[ωB97M-V/SMD//B3LYP-D4] aqueous Cd(OH)(H2O)2-TeH, before any attack on the bond shown by the dash (remark: a structure keeps a stray imaginary mode): Wiberg bond order between the central Cd and the leaving Te = 0.50, IAO-derived charge of the cadmium center = 1.39 e, IAO atomic charge on the departing Te atom = -0.61 e, ε_HOMO = -8.084 eV, ε_LUMO (orbital may be diffuse) = 0.487 eV